First-principles data

DFT (LDA) gives SnWMoSeS5 in Cm (remark: doubtful: it includes the strain energy of another functional's geometry) an E$_{mix}$ (ref. SnWMoS$_{6}$ and SnWMoSe$_{6}$, both Cm) of -3.139 meV per atom. DFT-PBEsol predicts that Te substituting for S (3-fold site) in LaCuS2 in P21/c (1 in 16) has a theoretical max. energy gap near E$_{F}$ of 1.031 eV and a theoretical occupied-unoccupied gap of 1.031 eV.